Calculated properties

* HI adsorbed on Si-terminated Mo3Si(110) precovered with 5.9 I per nm², 1.35 nm² cell: rev-vdW-DF2 (remark: this method missed its lab check on clean surfaces) chemisorption or physisorption energy (negative if bound) -0.21 eV
* gas-phase dissociation AsH(NEtMe)2 → AsH(NEtMe) + NEtMe: ωB97M-V//ωB97X-D3(BJ) (remark: not checked against measurements) bond dissociation energy at 0 K 2.26 eV
* initially bare GaAs(110), after adsorbing 17.7 H per nm², 1.35 nm² cell: HSE06//r2SCAN+rVV10 (remark: a rebuilt layer, which a real surface needn't reach; r2SCAN+rVV10 missed its lab check on level shifts) VBM of the upper half of the slab vs. vacuum -5.06 eV, conduction band minimum of the slab's upper half relative to vacuum -2.29 eV
* an O vacancy near the interface of amorphous ZrO2 on amorphous SiO2, 3.0 Å into the amorphous ZrO2 from interface 2, at a site bonded to 4 Zr: HISS (remark: one site in one model; shallow levels aren't counted; a lower structure may be missing) stable charge state at the a-ZrO$_{2}$ VBM 2 e, thermodynamically stable charge state for E$_{F}$ at the a-ZrO$_{2}$ CBM 0.00 e